At the PBEsol level, As_Ge (site 3 of 3) in Sn₃Ge₃Si₈ (R3m) (1 in 9) (remark: doubtful: it relaxed to a cell whose proportions differ from the given one's by over 8%) shows a mean density of states in a window of roughly ±0.4 eV centred on E_F of 0.155 states/eV per atom. According to PBEsol, Co_Ir in B2 AlIr (Pm3̄m) (1 in 16) has a mean density of states in a window of roughly ±0.4 eV centred on E_F of 0.268 states/eV per atom, a spin polarization near E_F of 12.53 %, a M_tot per cell of 1.143 μ_B and a maximum local spin moment of 0.803 μ_B. According to r2SCAN+D3(BJ)-ATM, V substituting for Ti in corundum-type Ti2O3 (R-3c) (1 in 16) has a mean density of states in a window of roughly ±0.4 eV centred on E_F of 0.399 states/eV per atom, a spin polarization near E_F of 2.01 %, a M_tot per cell of 1.843 μ_B and a maximum local spin moment of 1.893 μ_B. At the LDA level, Y_Pt in 1T-platinum(IV) selenide (P3̄m1) (1 in 9) shows a mean density of states in a window of roughly ±0.4 eV centred on E_F of 0.261 states/eV per atom.